Calculated properties

When CuAgSc$_2$ in Cmcm is calculated with r²SCAN, the calculated density is 5.866 g/cc, the average nearest-neighbour interatomic distance is 2.833 Å, the unit-cell parameter a is 6.711 Å, the lattice constant b is 9.443 Å, the lattice parameter c is 4.669 Å and the average Cu-site bond length (14 nearest neighbors) is 3.065 Å.

We ran GGA-PBEsol on KC$_2$O$_2$ in C2/m and found that its calculated density is 1.944 g/cc, its average nearest-neighbour interatomic distance is 1.544 Å, its unit-cell parameter a is 12.62 Å, its lattice constant b is 6.754 Å, its lattice parameter c is 3.878 Å and its lattice angle β of the conventional cell is 100.5 deg.

When SnPdSb$_2$ in Cmmm is calculated with GGA-PBEsol, the calculated density is 8.077 g/cc, the average nearest-neighbour interatomic distance is 2.705 Å, the unit-cell parameter a is 5.659 Å, the lattice constant b is 8.251 Å, the lattice parameter c is 4.127 Å and the average Pd-site bond length (6 nearest neighbors) is 2.719 Å.

When Al$_2$B in R-3m is calculated with r²SCAN, the calculated density is 2.856 g/cc, the average nearest-neighbour interatomic distance is 2.285 Å, the unit-cell parameter a is 2.957 Å, the lattice parameter c is 29.85 Å and the average distance from the Al site to its first coordination shell is 2.711 Å.

When V3Mo in Fm-3m is calculated with r²SCAN, the calculated density is 7.491 g/cc, the average nearest-neighbour interatomic distance is 2.616 Å, the unit-cell parameter a is 6.042 Å and the average Mo-site bond length (8 nearest neighbors) is 2.616 Å.

When TaAlSr$_2$O$_6$ in C2/m is calculated with GGA-PBEsol, the calculated density is 6.766 g/cc, the average nearest-neighbour interatomic distance is 2.070 Å, the unit-cell parameter a is 9.524 Å, the lattice constant b is 5.499 Å, the lattice parameter c is 5.502 Å and the lattice angle β of the conventional cell is 125.3 deg.

We ran r²SCAN on Rh$_2$ScCa in P4/mmm and found that its calculated density is 6.696 g/cc, its average nearest-neighbour interatomic distance is 2.807 Å, its unit-cell parameter a is 3.256 Å, its lattice parameter c is 6.803 Å and its average Sc-site bond length (8 nearest neighbors) is 2.747 Å.

When Hg2Cd2Se3Te in P-4m2 is calculated with r²SCAN, the calculated density is 6.714 g/cc, the average nearest-neighbour interatomic distance is 2.693 Å, the unit-cell parameter a is 4.436 Å, the lattice parameter c is 12.45 Å and the average Cd-site bond length (4 nearest neighbors) is 2.667 Å.

When AlAu$_3$Ag in Cm is calculated with GGA-PBEsol, the calculated density is 14.61 g/cc, the average nearest-neighbour interatomic distance is 2.727 Å, the unit-cell parameter a is 9.208 Å, the lattice constant b is 3.787 Å, the lattice parameter c is 6.510 Å and the lattice angle β of the conventional cell is 133.4 deg.

We ran r²SCAN on Al$_3$Pd$_2$Fe in P-3m1 (remark: not the ground state) and found that its calculated density is 7.119 g/cc, its average nearest-neighbour interatomic distance is 2.569 Å, its unit-cell parameter a is 4.253 Å, its lattice parameter c is 5.207 Å, its average nearest-neighbor distance around Fe (CN = 8) is 2.589 Å and its average nearest-neighbor distance around Pd (CN = 8) is 2.612 Å.

We ran GGA-PBEsol on rock-salt BaO and found that its calculated density is 6.158 g/cc, its average nearest-neighbour interatomic distance is 2.744 Å, its unit-cell parameter a is 5.489 Å and its average Ba-site bond length (6 nearest neighbors) is 2.744 Å. In experiments on it, the density is 5.992 g/cm³ (cubic, single crystal, 298 K) and a = 5.496 Å (rocksalt).

When PtBe$_5$ in F-43m ((001)-plane biaxial strain: -2.4%) is calculated with r²SCAN, the calculated density is 7.846 g/cc, the average nearest-neighbour interatomic distance is 2.170 Å, the distance from beryllium to the closest atom in its first coordination shell is 2.046 Å, the longest Be–neighbour distance in the first coordination sphere is 2.547 Å and the lattice strain perpendicular to the (001) planes is 0.639 %.

When ordered Ta$_2$CSeTe$_{0.5}$S$_{0.5}$ in Cm is calculated with r2SCAN+D3(BJ), the calculated density is 10.04 g/cc, the average nearest-neighbour interatomic distance is 2.386 Å, the unit-cell parameter a is 19.32 Å, the lattice constant b is 3.320 Å, the lattice parameter c is 5.755 Å and the lattice angle β of the conventional cell is 107.2 deg.

When LuNbO4 in F-43m is calculated with r²SCAN, the calculated density is 2.981 g/cc, the average nearest-neighbour interatomic distance is 1.881 Å, the unit-cell parameter a is 9.043 Å and the average Lu-site bond length (4 nearest neighbors) is 2.073 Å.

We ran r²SCAN on Ag4Au2TaNbSe4S4 in Pmm2 and found that its calculated density is 5.687 g/cc, its average nearest-neighbour interatomic distance is 2.443 Å, its unit-cell parameter a is 8.494 Å, its lattice constant b is 8.931 Å, its lattice parameter c is 5.941 Å and its average nearest-neighbor distance around S (CN = 4) is 2.476 Å.

When AsH in Cm is calculated with rev-vdW-DF2, the calculated density is 3.837 g/cc and the lattice angle β of the conventional cell is 90.18 deg.